Simulation summary

## Sn2CSi9 (P3)
DFT (PBE) results
enthalpy of mixing ΔH_mix from the P3 end members SnSi3 and CSi3: 26.76 meV/atom